Simulation summary

[DFT-PBEsol] orthorhombic nickel trialuminide in Pmmm, orthorhombic, neutral V_Al center (next to 10 Al and 2 Ni), 32-atom host supercell: N(E) within ~0.4 eV of E_F = 0.397 states/eV per atom
[r2SCAN+rVV10] orthorhombic intermetallic VCr₂Pt₈ in Immm, orthorhombic: N(E) within ~0.4 eV of E_F = 0.685 states/eV per atom, spin polarization around the Fermi energy = 15.18 %, maximum atom-resolved spin moment = 2.995 μ_B
[v2-sregTM] Ti2NbAl9 in I4/mmm: N(E) within ~0.4 eV of E_F = 0.356 states/eV per atom
[rev-vdW-DF2] Hf2TiS2Se4 in P-3m1, Nb substituting for Hf, 1 in 8: N(E) within ~0.4 eV of E_F = 0.378 states/eV per atom
[DFT-PBEsol] tetragonal MnCo₂CSn in P4/mmm, tetragonal, Ni_Co center, 1 out of 12 (remark: doubtful): N(E) within ~0.4 eV of E_F = 0.800 states/eV per atom, spin polarization around the Fermi energy = -13.24 %, total magnetic moment per cell = 3.309 μ_B, maximum atom-resolved spin moment = 0.627 μ_B
[DFT (LDA)] monoclinic intermetallic Ag₅CuAl₄ in Pm, monoclinic: N(E) within ~0.4 eV of E_F = 0.263 states/eV per atom
[DFT (LDA)] MgCuAs in P3m1 (remark: doubtful: the average over energy may be far from the value at the Fermi level itself, and can even change the other way): N(E) within ~0.4 eV of E_F = 0.156 states/eV per atom
[DFT-r2SCAN] hexagonal lanthanum niobium silicide (LaNbSi₃) in P6₃/mmc, hexagonal: N(E) within ~0.4 eV of E_F = 0.411 states/eV per atom
[DFT-PBEsol] rhombohedral manganese silver bismuth oxide (Mn₂Ag₁₃Bi₆O₁₈) in R3m, rhombohedral, distant pair: N(E) within ~0.4 eV of E_F = 0.096 states/eV per atom, spin polarization around the Fermi energy = 15.74 %, total magnetic moment per cell = 7 μ_B, maximum atom-resolved spin moment = 3.711 μ_B, pair interaction energy (negative = attractive) = 1.666 eV
[BEEF-vdW] HfZrCS in P63mc, Br substituting for S, 1 in 8: N(E) within ~0.4 eV of E_F = 0.265 states/eV per atom
[DFT-HSE06] orthorhombic strontium copper oxide (SrCu₂O₃) in Pmmn, orthorhombic: N(E) within ~0.4 eV of E_F = 0.230 states/eV per atom
[DFT-PBEsol] tetragonal hafnium manganese boride (Hf₂MnB₂) in P4/mbm, tetragonal, Cu_Mn center, 1 out of 6: N(E) within ~0.4 eV of E_F = 0.461 states/eV per atom
[OFR2] trigonal tin platinum selenide (SnPt₄Se₁₀) in P3̄m1, trigonal, S_Se center (site 5 of 5), doped with 2.5% sulfur (remark: doubtful: differences from other cells or methods may come from unequal k-meshes, smearings or other settings): N(E) within ~0.4 eV of E_F = 0.176 states/eV per atom
[DFT (LDA)] Y4SiGeTe2 in P2/m, Bi substituting for Te (site 1 of 2), 1 in 8: N(E) within ~0.4 eV of E_F = 0.345 states/eV per atom
[WC] Mg4Au5Cu in P4/mmm: N(E) within ~0.4 eV of E_F = 0.276 states/eV per atom
[HSEsol] trigonal lithium strontium ruthenium oxide (LiSr₃Ru₂O₉) in P3̄, trigonal, W_Sr center (site 1 of 2), 1 out of 9: N(E) within ~0.4 eV of E_F = 0.241 states/eV per atom